{"formula": "amorphous hydrogenated silicon carbonitride (a-SiCN:H) containing 39 at.% hydrogen (Si₃₆N₂₂C₂₈H₅₄ model)", "case": "reaction Si-H + CH3OH → Si-OCH3 + H2 of one molecule with one Si-H bond, scission of one typical 1.49 Å bond, first shell of attacked Si: 1 H + 2 N + 1 C, of departing H: 1 Si", "xc": "r²SCAN+rVV10", "remark": "the glass is a bond-switching model", "ΔZPE of the pre-reaction complex (vs. free molecule + bare glass) [eV]": 0.06, "ZPE correction to the TS energy (relative to the gas-phase molecule and the empty glass) [eV]": -0.08, "zero-point vibrational energy correction to ΔE_rxn (from the separated molecule and glass, by-product taken out to the gas phase) [eV]": -0.18}
{"formula": "amorphous Si₂N₂O network", "case": "reaction Si-N + H2O → Si-OH + H-N of one molecule with one Si-N bond, scission of a representative 1.75 Å bond, with 4 N around the attacked silicon and 3 Si around the leaving nitrogen, whose other bonds lie 109° and 121° from it", "xc": "r²SCAN+rVV10", "remark": "a learned potential made the glass", "ΔZPE of the pre-reaction complex (vs. free molecule + bare glass) [eV]": 0.11}
{"formula": "silicon-rich hydrogenated amorphous silicon nitride (SiN:H) with 13% H (modelled as Si52N56H16)", "case": "reaction Si-N + NH3 → Si-NH2 + H-N of one molecule with one Si-N bond, at one 1.83 Å bond picked for a low product, with the attacked Si bonded to 3 N and 1 Si, and the leaving N to 3 Si at angles of 114° and 125° to the bond", "xc": "r²SCAN+rVV10", "remark": "the glass is a bond-switching model", "ΔZPE of the pre-reaction complex (vs. free molecule + bare glass) [eV]": 0.16, "ZPE correction to the TS energy (relative to the gas-phase molecule and the empty glass) [eV]": 0.06, "ΔE_ZPE for the reaction (starting from the free gas and the empty glass) [eV]": 0.11}
{"formula": "organosilicate glass (SiCOH) with 25% of the bridging O atoms replaced by CH₂ (Si₃₂C₁₆O₄₈H₃₂ supercell)", "case": "reaction Si-C + HF → Si-F + H-C of one molecule with one Si-C bond, at one 1.87 Å Si–C linkage selected for a low-energy final state, target Si bonded to 2 O and 2 C, leaving C to 2 H and 2 Si, with Si–C–X angles of 107°, 111° and 116°", "xc": "r²SCAN+rVV10", "remark": "the glass is a bond-switching model", "ΔZPE of the pre-reaction complex (vs. free molecule + bare glass) [eV]": 0.07, "ZPE correction to the TS energy (relative to the gas-phase molecule and the empty glass) [eV]": -0.03, "ΔE_ZPE for the reaction (starting from the free gas and the empty glass) [eV]": 0.12}
{"formula": "hydrogenated amorphous silicon nitride (a-SiN:H, 20 at.% H, Si₄₄N₆₂H₂₆ supercell)", "case": "reaction Si-H + H2S → Si-SH + H2 of one molecule with one Si-H bond, a single 1.48 Å bond taken as typical, Si under attack has 1 Si–H and 3 Si–N bonds, leaving H is bonded to 1 Si", "xc": "r²SCAN+rVV10", "remark": "the glass is a bond-switching model", "ΔZPE of the pre-reaction complex (vs. free molecule + bare glass) [eV]": 0.12, "ZPE correction to the TS energy (relative to the gas-phase molecule and the empty glass) [eV]": 0.02, "zero-point vibrational energy correction to ΔE_rxn (from the separated molecule and glass, by-product taken out to the gas phase) [eV]": -0.10}
{"formula": "amorphous ZrO₂ network", "case": "reaction Zr-O + H2 → Zr-H + H-O of one molecule with one Zr-O bond, scission of a representative 2.12 Å bond, with 7 O around the attacked zirconium and 3 Zr around the leaving oxygen, whose other bonds lie 107° and 108° from it", "xc": "r²SCAN+rVV10", "remark": "a learned potential made the glass", "ΔZPE of the pre-reaction complex (vs. free molecule + bare glass) [eV]": 0.20}
{"formula": "hydrogenated amorphous silicon carbide (SiC:H) with 42% H (modelled as Si40C44H60)", "case": "reaction Si-Si + HCl → Si-Cl + H-Si of one molecule with one Si-Si bond, at one 2.49 Å bond picked for a low product, with the attacked Si bonded to 1 H, 2 C and 1 Si, and the leaving Si to 3 C and 1 Si at angles of 98°, 107° and 135° to the bond", "xc": "r²SCAN+rVV10", "remark": "the glass is a bond-switching model", "ΔZPE of the pre-reaction complex (vs. free molecule + bare glass) [eV]": 0.06, "ΔE_ZPE for the reaction (starting from the free gas and the empty glass) [eV]": 0.12}
{"formula": "porous carbon-doped oxide (SiCOH) with a methyl-to-silicon ratio of 2:3 (Si₂₇C₁₈O₄₅H₅₄ supercell)", "case": "reaction Si-O + HF → Si-F + H-O of one molecule with one Si-O bond, one site selected for low final-state energy, d(Si–O) = 1.63 Å, ∠Si–O–Si = 138°, attacked Si with 3 O and 1 C neighbors, leaving O with 2 Si", "xc": "r²SCAN+rVV10", "remark": "the glass is a bond-switching model", "ΔZPE of the pre-reaction complex (vs. free molecule + bare glass) [eV]": 0.07, "ΔE_ZPE for the reaction (starting from the free gas and the empty glass) [eV]": 0.10}
{"formula": "borophosphosilicate glass (Si₂₈B₆P₄O₇₅, B:P:Si = 3:2:14)", "case": "reaction Si-O + NH3 → Si-NH2 + H-O of one molecule with one Si-O bond, attack at Si in 4-fold O coordination, leaving O attached to 1 P and 1 Si with a bond angle of 123°, at one 1.66 Å bond selected for a low-energy TS", "xc": "r²SCAN+rVV10", "remark": "the glass is a bond-switching model; other bonds change too; includes a lasting rearrangement of the glass", "ΔZPE of the pre-reaction complex (vs. free molecule + bare glass) [eV]": 0.14, "ZPE correction to the TS energy (relative to the gas-phase molecule and the empty glass) [eV]": 0.05, "ΔE_ZPE for the reaction (starting from the free gas and the empty glass) [eV]": 0.07}
{"formula": "Si₄₂C₁₀O₆₄ model of amorphous silicon oxycarbide containing 9 at.% carbon and no hydrogen", "case": "reaction Si-C + H2 → Si-H + H-C of one molecule with one Si-C bond, for a representative 1.89 Å bond between the Si under attack (bound to 3 O, 1 C) and the leaving-group C (bound to 4 Si, at 107°, 114° and 117° to the bond)", "xc": "r²SCAN+rVV10", "remark": "the glass is a bond-switching model", "ΔZPE of the pre-reaction complex (vs. free molecule + bare glass) [eV]": 0.03, "ΔE_ZPE for the reaction (starting from the free gas and the empty glass) [eV]": 0.30}
{"formula": "amorphous SiOₓ with x = 1.75 (modelled as Si40O70)", "case": "reaction Si-O + H2O → Si-OH + H-O of one molecule with one Si-O bond, at one 1.62 Å bond picked as typical, with the attacked Si bonded to 4 O, and the leaving O to 2 Si at an angle of 127° to the bond", "xc": "r²SCAN+rVV10", "remark": "the glass is a bond-switching model", "ΔZPE of the pre-reaction complex (vs. free molecule + bare glass) [eV]": 0.06, "ZPE correction to the TS energy (relative to the gas-phase molecule and the empty glass) [eV]": 0.00, "ΔE_ZPE for the reaction (starting from the free gas and the empty glass) [eV]": 0.10}
{"formula": "amorphous hydrogenated silicon carbonitride (a-SiCN:H) containing 21 at.% hydrogen (Si₄₆N₃₂C₂₆H₂₈ model)", "case": "reaction Si-N + H2O → Si-OH + H-N of one molecule with one Si-N bond, one representative bond, length 1.79 Å, reacting Si center with 3 N and 1 C neighbors, departing N with 3 Si at 116° and 120° relative to the bond", "xc": "r²SCAN+rVV10", "remark": "the glass is a bond-switching model; this glass's gap and easiest reactions may be those of defects", "ΔZPE of the pre-reaction complex (vs. free molecule + bare glass) [eV]": 0.10}
{"formula": "amorphous Hf₂Si₂O₅N₂ network", "case": "reaction Hf-O + H2O → Hf-OH + H-O of one molecule with one Hf-O bond, a single 1.96 Å bond, picked for its low product energy, between the attacked Hf (bound to 6 O) and the leaving O (bound to 2 Hf, bond angle 147°)", "xc": "r²SCAN+rVV10", "remark": "a learned potential made the glass; other bonds change too", "ΔZPE of the pre-reaction complex (vs. free molecule + bare glass) [eV]": 0.10}
{"formula": "amorphous SiO2", "case": "reaction Si-O + HF → Si-F + H-O of one molecule with one Si-O bond, at one 1.62 Å bond picked as typical, with the attacked Si bonded to 4 O, and the leaving O to 2 Si at an angle of 128° to the bond", "xc": "r²SCAN+rVV10", "remark": "a learned potential made the glass", "ΔZPE of the pre-reaction complex (vs. free molecule + bare glass) [eV]": 0.07, "ZPE correction to the TS energy (relative to the gas-phase molecule and the empty glass) [eV]": -0.01, "ΔE_ZPE for the reaction (starting from the free gas and the empty glass) [eV]": 0.10}
{"formula": "amorphous TiO₂ network", "case": "reaction Ti-O + H2 → Ti-H + H-O of one molecule with one Ti-O bond, single reaction site picked for a low TS: breaking bond 1.83 Å, first shell of attacked Ti 6 O, first shell of leaving O 2 Ti, angle at leaving atom 146°", "xc": "r²SCAN+rVV10", "remark": "a learned potential made the glass", "ΔZPE of the pre-reaction complex (vs. free molecule + bare glass) [eV]": 0.15}
{"formula": "amorphous GeO2", "case": "reaction Ge-O + H2O → Ge-OH + H-O of one molecule with one Ge-O bond, at one 1.75 Å bond picked as typical, with the attacked Ge bonded to 4 O, and the leaving O to 2 Ge at an angle of 122° to the bond", "xc": "r²SCAN+rVV10", "remark": "a learned potential made the glass; other bonds change too", "ΔZPE of the pre-reaction complex (vs. free molecule + bare glass) [eV]": 0.15}
{"formula": "amorphous MgSiO3", "case": "reaction Si-O + NH3 → Si-NH2 + H-O of one molecule with one Si-O bond, at one 1.61 Å bond picked as typical, with the attacked Si bonded to 4 O, and the leaving O to 1 Si and 3 Mg at angles of 82°, 99° and 113° to the bond", "xc": "r²SCAN+rVV10", "remark": "a learned potential made the glass; other bonds change too", "ΔZPE of the pre-reaction complex (vs. free molecule + bare glass) [eV]": 0.17}
{"formula": "amorphous SiO₂ with one OH group per six Si atoms (Si₃₆O₇₅H₆ model)", "case": "reaction Si-O + H2O → Si-OH + H-O of one molecule with one Si-O bond, single reaction site picked for a low TS: breaking bond 1.64 Å, first shell of attacked Si 4 O, first shell of leaving O 2 Si, angle at leaving atom 120°", "xc": "r²SCAN+rVV10", "remark": "the glass is a bond-switching model", "ΔZPE of the pre-reaction complex (vs. free molecule + bare glass) [eV]": 0.08, "ZPE correction to the TS energy (relative to the gas-phase molecule and the empty glass) [eV]": 0.00, "ΔE_ZPE for the reaction (starting from the free gas and the empty glass) [eV]": 0.11}
{"formula": "amorphous Si₄O₅N₂ network", "case": "reaction Si-O + NH3 → Si-NH2 + H-O of one molecule with one Si-O bond, for one representative 1.62 Å Si–O bond, attacked Si coordinated by 3 O and 1 N, leaving O by 2 Si, Si–O–Si angle 124°", "xc": "r²SCAN+rVV10", "remark": "a learned potential made the glass", "ΔZPE of the pre-reaction complex (vs. free molecule + bare glass) [eV]": 0.09}
{"formula": "Si₃₂P₄O₇₄ model of phosphosilicate glass with one phosphorus atom per eight silicon atoms", "case": "reaction Si-O + HF → Si-F + H-O of one molecule with one Si-O bond, for one representative 1.62 Å Si–O bond, attacked Si coordinated by 4 O, leaving O by 2 Si, Si–O–Si angle 148°", "xc": "r²SCAN+rVV10", "remark": "the glass is a bond-switching model", "ΔZPE of the pre-reaction complex (vs. free molecule + bare glass) [eV]": 0.08, "ZPE correction to the TS energy (relative to the gas-phase molecule and the empty glass) [eV]": 0.02, "ΔE_ZPE for the reaction (starting from the free gas and the empty glass) [eV]": 0.10}
{"formula": "amorphous Ta₂O₅ network", "case": "reaction Ta-O + H2 → Ta-H + H-O of one molecule with one Ta-O bond, for one representative 1.95 Å Ta–O bond, attacked Ta coordinated by 6 O, leaving O by 2 Ta, Ta–O–Ta angle 145°", "xc": "r²SCAN+rVV10", "remark": "a learned potential made the glass", "ΔZPE of the pre-reaction complex (vs. free molecule + bare glass) [eV]": 0.18}
{"formula": "amorphous Si₂₈B₂₄N₅₄C₈H₁₀ cell representing SiBCN with 8 at.% H", "case": "reaction B-N + H2 → B-H + H-N of one molecule with one B-N bond, single site picked for low TS energy, d(B–N) = 1.55 Å, attacked B coordination 3 N, leaving N coordination 2 B + 1 Si, angles to the bond at that N = 105°, 118°", "xc": "r²SCAN+rVV10", "remark": "the glass is a bond-switching model; this glass's gap and easiest reactions may be those of defects", "ΔZPE of the pre-reaction complex (vs. free molecule + bare glass) [eV]": 0.05, "ZPE correction to the TS energy (relative to the gas-phase molecule and the empty glass) [eV]": 0.12, "ΔE_ZPE for the reaction (starting from the free gas and the empty glass) [eV]": 0.33}
{"formula": "amorphous HfO₂ network", "case": "reaction Hf-O + NH3 → Hf-NH2 + H-O of one molecule with one Hf-O bond, one 3.55 Å bond, chosen for its low-lying saddle point, between the attacked Hf (bonded to 6 O) and the leaving O (bonded to 3 Hf, at 85°, 95° and 126° to the bond)", "xc": "r²SCAN+rVV10", "remark": "a learned potential made the glass; other bonds change too; counted from a lower form of the glass", "ΔZPE of the pre-reaction complex (vs. free molecule + bare glass) [eV]": 0.10}
{"formula": "hydrogenated a-Si containing 10 atomic percent hydrogen (represented by H₁₂Si₁₀₈)", "case": "reaction Si-H + H2O → Si-OH + H2 of one molecule with one Si-H bond, at one 1.49 Å bond picked as typical, with the attacked Si bonded to H at 1.49, H at 1.49, Si at 2.34 and Si at 2.36 Å, and the leaving H to 1 Si", "xc": "r²SCAN+rVV10", "remark": "a learned potential made the glass; some cells of the glass have a lower form", "ΔZPE of the pre-reaction complex (vs. free molecule + bare glass) [eV]": 0.09, "ZPE correction to the TS energy (relative to the gas-phase molecule and the empty glass) [eV]": -0.06, "zero-point vibrational energy correction to ΔE_rxn (from the separated molecule and glass, by-product taken out to the gas phase) [eV]": -0.14}